DFT results

According to PBE, Ti2Pt2GeSi in R3m, No. 160 (-0.8% (0001) biaxial strain) has a hole conductivity effective mass (directional harmonic mean) of 0.696 m0, a strain energy of 2.379 meV/atom and a mean in-plane stress (negative in compression) of -2.412 GPa.

According to WC, Al5P2As3 in R3m, No. 160 has an electron effective mass m* of 0.32 m0.

According to r2SCAN, BaSrHfTiO6 in Pmm2, No. 25 has an electron effective mass m* of 0.71 m0.

According to r²SCAN+rVV10, a sheet of Ge2SeTe (+0.5% biaxial strain in its plane) has a calculated smallest direct gap of 0.845 eV.

At the PBE+D3 level, AuAlI4 in R-3m, No. 166 (under 0.5 GPa pressure) shows a near-Fermi-level density of states (DOS, window half-width ≈ 0.2 eV) of 0.918 states/eV per atom.

At the PBE level, Co8Ni5B4 in Cmmm, No. 65 shows a V/N of 9.5 Å³/atom.

According to PBEsol, GeSiO4 in C2, No. 5 (+2.4% (001) biaxial strain) (remark: doubtful) has a hole conductivity effective mass (directional harmonic mean) of 3.863 m0.

According to r²SCAN+D3(BJ)-ATM, ScGaGeSiO7 in P1, No. 1 has a direction-averaged optical dielectric constant of 3.446 and an isotropically averaged refractive index n(λ → ∞) of 1.856.

According to r²SCAN+D3(BJ), In2SeS in P-1, No. 2 (remark: doubtful: it includes the strain energy of another functional's geometry) has an energy relative to the P21/m ordering of -1.309 meV/atom.

According to HSE06, Cu4OS in P-43m, No. 215 has a calculated E_gap of 1.98 eV.

According to PBEsol, Li2VBiO6 in R3, No. 146 (-1% (0001) biaxial strain) has an a-axis length of 5.157 Å, a c-axis lattice parameter of 14.11 Å, a density of 5.667 g/cm3, a mean nearest-neighbor separation of 1.914 Å, a distance from bismuth to the closest atom in its first coordination shell of 2.047 Å and a longest Bi bond length in the first coordination shell of 2.221 Å.

According to TPSS, In3AlN4 in Cm, No. 8 (-1.5% (001) biaxial strain) has a strain energy of 4.990 meV/atom and a mean in-plane stress (negative in compression) of -3.421 GPa.

At the LAK level, ilmenite-type KSbO3 shows an electron effective mass m* of 0.43 m0.

According to PBE, CuAu-ordered GaAlN2 in P-4m2, No. 115 (remark: without LO-TO splitting) has an ω_max(Γ) of 673 cm-1.

At the RPBE level, Co4HfVSi4 in Cmmm (remark: doubtful) shows an enthalpy of formation of -0.50 eV/atom.

According to r²SCAN+D3(BJ), Al3NAs2 in Imm2 has a calculated E_gap of 0.22 eV.